Calculations on orthorhombic Ir<sub>2</sub>TiWO<sub>8</sub> (Immm, orthorhombic) with PBEsol+U yield a density of states within about 0.4 eV of the Fermi level of 0.312 states/eV per atom.
With GGA-PBEsol, we obtain for a Cu dopant on a Ni site in tetragonal Ni<sub>2</sub>B (I4/mcm, tetragonal) (1 in every 16 substituted) a density of states within about 0.4 eV of the Fermi level of 0.604 states/eV per atom.
With r2SCAN meta-GGA, we obtain for monoclinic NbTa<sub>4</sub>HfC<sub>6</sub> (P2/m, monoclinic) a density of states within about 0.4 eV of the Fermi level of 0.292 states/eV per atom.
Calculations on trigonal Nb<sub>3</sub>TiHf<sub>2</sub>N<sub>6</sub> (P3m1, trigonal) with WC yield a density of states within about 0.4 eV of the Fermi level of 0.325 states/eV per atom.
Calculations on a Te dopant on an As site (next to 1 Ga and 3 In) in rhombohedral ordered In<sub>0.5</sub>Ga<sub>0.5</sub>As<sub>0.5</sub>Sb<sub>0.5</sub> (R3m, rhombohedral) (12.5% Te doping) with GGA-PBE yield a density of states within about 0.4 eV of the Fermi level of 0.112 states/eV per atom.
Calculations on neutral interstitial B in 6R-TaS<sub>2</sub> (24 atoms/cell) with rVV10 yield a density of states within about 0.4 eV of the Fermi level of 0.430 states/eV per atom.
Calculations on a neutral Ge-on-Al antisite in NaAlGe (P4/nmm) (24-atom cell) with GGA-PBE yield a density of states within about 0.4 eV of the Fermi level of 0.186 states/eV per atom.
Calculations on hexagonal HfWS<sub>4</sub> (P-6m2, hexagonal) with rev-vdW-DF2 (remark: doubtful) yield a density of states within about 0.4 eV of the Fermi level of 0.152 states/eV per atom.
With SCAN, we obtain for rhombohedral ZnCuSTe (R3m, rhombohedral) a density of states within about 0.4 eV of the Fermi level of 0.358 states/eV per atom.
With GGA-PBE, we obtain for cubic Laves phase V<sub>2</sub>Zr a density of states within about 0.4 eV of the Fermi level of 1.703 states/eV per atom.
With PW91, we obtain for V2FeCoPd6Ni6 (I-42m) a density of states within about 0.4 eV of the Fermi level of 1.195 states/eV per atom, a spin polarisation near the Fermi level of -36.53 % and a largest spin moment on one atom of 3.058 μB.
With GGA-PBE, we obtain for orthorhombic Hf<sub>3</sub>Si<sub>3</sub>P<sub>8</sub> (Imm2, orthorhombic) a density of states within about 0.4 eV of the Fermi level of 0.322 states/eV per atom.
Calculations on tetragonal Ni<sub>5</sub>CoFeMn (P4/mmm, tetragonal) with GGA-PBEsol yield a density of states within about 0.4 eV of the Fermi level of 0.921 states/eV per atom, a spin polarisation near the Fermi level of -15.23 % and a largest spin moment on one atom of 3.051 μB.
Calculations on Se substituting for P in Nb4As3P (Cm) (1 in 6) with r2SCAN+D3(BJ)-ATM yield a density of states within about 0.4 eV of the Fermi level of 0.267 states/eV per atom.
With GGA-PBEsol, we obtain for a neutral Zr vacancy in Zr2TaC (P63/mmc) (32-atom cell) a density of states within about 0.4 eV of the Fermi level of 0.733 states/eV per atom.
Calculations on a neutral C vacancy (site 5 of 5) in W4MoC5 (Cm) (30-atom cell) with vdW-DF-C09 yield a density of states within about 0.4 eV of the Fermi level of 0.253 states/eV per atom.
Calculations on a Cl dopant on a N site (site 4 of 7) in triclinic ZrHf<sub>7</sub>CN<sub>7</sub> (P1, triclinic) (1 in every 14 substituted) with r2SCAN meta-GGA yield a density of states within about 0.4 eV of the Fermi level of 0.240 states/eV per atom.
With PBE+D3(BJ), we obtain for a neutral S vacancy (site 3 of 4) in rhombohedral MoNbS<sub>4</sub> (R3m, rhombohedral) (24 atoms/cell) a density of states within about 0.4 eV of the Fermi level of 0.466 states/eV per atom.
Calculations on neutral Mg on the Y site (next to 6 Mg and 6 Y) in rhombohedral Y<sub>2</sub>Mg (R32, rhombohedral) (24 atoms/cell) with GGA-PBEsol yield a density of states within about 0.4 eV of the Fermi level of 1.318 states/eV per atom.
With PBE+D4, we obtain for cubic GaLiAu (F-43m, cubic) a density of states within about 0.4 eV of the Fermi level of 0.420 states/eV per atom.
Calculations on CsAgF3 (I4/mcm) with GGA-PBEsol yield a density of states within about 0.4 eV of the Fermi level of 0.247 states/eV per atom.
Calculations on an Al dopant on a Si site in tetragonal Pd<sub>2</sub>LaSi<sub>2</sub> (I4/mmm, tetragonal) (25% Al-doped, under +1.5% (001) epitaxial strain) with GGA-PBE yield a density of states within about 0.4 eV of the Fermi level of 0.611 states/eV per atom.
Calculations on monoclinic ScBAs<sub>2</sub> (Cm, monoclinic) with GGA-PBE yield a density of states within about 0.4 eV of the Fermi level of 0.255 states/eV per atom.
Calculations on neutral Zn on the Mg site in tetragonal ordered Mg<sub>0.5</sub>Zn<sub>0.5</sub>Ag<sub>3</sub> (P4/mmm, tetragonal) (32 atoms/cell) with GGA-PBEsol yield a density of states within about 0.4 eV of the Fermi level of 0.285 states/eV per atom.